DFT results

| Crystal | System | Method | Remark | Result |
|---|---|---|---|---|
| near-interface Si dangling bond (N3 backbonds) + SH, Si$_{3}$N$_{4}$ on polar GaN | N-face (000$\bar{1}$) GaN/a-Si$_{3}$N$_{4}$ interface 2, 1.0 Å into the Si$_{3}$N$_{4}$ | HISS | one site in one model; the site was built around H, so may be tight; a lower structure may be missing; the passivant also bonds to other atoms; a nearby site is lower; a lower state of another sort isn't counted; not checked against measurements | BE relative to a free SH radical (positive = bound), charge state 0 initial and final 2.81 eV; E$_{bind}$ (> 0 for bound) with respect to free SH•, E$_{F}$ at CBM(GaN) 2.54 eV |
| As dangling bond (backed by two Ga) with added SH near the interface of Al2O3 on As-terminated GaAs(001) | interface 1 (Al$_{2}$O$_{3}$ on the upper As-terminated GaAs(001) face), 0.7 Å into the GaAs | HISS | one site in one model; the site was built around H, so may be tight; a lower structure may be missing; not checked against measurements | BE relative to a free SH radical (positive = bound), charge state +1 initial and final 0.86 eV |
| Ge dangling bond backed by Ge_2O, with added SH, in the interface region of HfO$_{2}$ on a Ge(001) substrate | d = 0.3 Å into Ge, interface 2: lower Ge(001)/HfO$_{2}$ | HSE | one site in one model; the site was built around H, so may be tight; a lower structure may be missing; the passivant also bonds to other atoms; not checked against measurements | E$_{b}$ (positive = bound) vs. free SH radical, E$_{F}$ = E$_{VBM}$ of Ge 1.70 eV |
| O vacancy with added SH near the a-Al$_{2}$O$_{3}$/a-InGaZnO$_{4}$ interface | 0.2 Å deep in a-InGaZnO$_{4}$, measured from interface 1 | HISS | one site in one model; a lower structure may be missing; the passivant doesn't stay bonded at the defect; an unsure charge correction; not checked against measurements | SH binding energy E$_{b}$ (free-radical reference, E$_{F}$ at the a-InGaZnO$_{4}$ VBM, positive = bound) 9.05 eV; E$_{b}$(SH) (free-radical reference, E$_{F}$ at mid-gap of a-InGaZnO$_{4}$, positive if bound) 3.72 eV |